Computed values

tetragonal Cu3Pd5 in I4mm, No. 107 / DFT-r2SCAN / density of electronic states g(E) within roughly 0.2 eV on either side of the Fermi level 0.867 states/eV per atom / Voigt–Reuss–Hill shear modulus 55.18 GPa / Young's modulus (Voigt–Reuss–Hill average) 149.9 GPa / elastic modulus C11 219.4 GPa / elastic modulus C12 158.6 GPa / elastic modulus C13 156.3 GPa
Y3Rh2Pt in P4/mmm / DFT-r2SCAN / bulk modulus 117 GPa